Simulation summary

H2S on hydroxyl-covered α-Al2O3 (0001) with μ1-OH and bridging OH densities of 5.1 and 5.1 nm⁻², respectively, 0.73 intact molecules per nm² by r²SCAN+rVV10 (remark: not checked against measurements) -> ΔE_ads (negative means binding) -0.50 eV